crystal; system; functional; remark; thermodynamic transition level ε(0/-1) relative to the valence band maximum of amorphous InGa3Zn2O8 [eV]
Zn replacing Hf near the interface of an amorphous HfO2 layer on amorphous InGa3Zn2O8; 0.9 Å into the amorphous HfO2 from interface 2, at a site bonded to 6 O; TASK; "one site in one model; a metastable level in HSE06; the glass itself may hold the carrier; involves a charge at which the stack's own anions bond to each other; the same calculation in HSE06 missed its lab check"; 0.71